Calculated properties

wurtzite AlN (P63mc), Hf on Al's site next to Hf on Al's site, charge +1, spin 1/2, about Cs symmetry, nucleus: N with 3 Al at 1.88 to 1.89 Å and 1 Hf at 2.08 Å, 2.08 Å from the atom with the most spin, mean of 2 alike by HSE06 hybrid DFT => principal ¹⁴N hyperfine value (smallest in size) 6.17 MHz, principal ¹⁴N hyperfine value (middle in size) 6.26 MHz, principal ¹⁴N hyperfine value (largest in size) 10.6 MHz, core-polarization part of the isotropic ¹⁴N hyperfine coupling -1.10 MHz
hexagonal BN, O_N-H_i pair, at the measured lattice, charge +1, spin 1/2, about Cs symmetry, nucleus: N with 3 B at 1.44 to 1.46 Å, 2.16 Å from the atom with the most spin, mean of 2 alike by HSE06 hybrid DFT => principal ¹⁴N hyperfine value (smallest in size) 4.46 MHz, principal ¹⁴N hyperfine value (middle in size) 4.95 MHz, principal ¹⁴N hyperfine value (largest in size) 27.9 MHz, core-polarization part of the isotropic ¹⁴N hyperfine coupling -7.53 MHz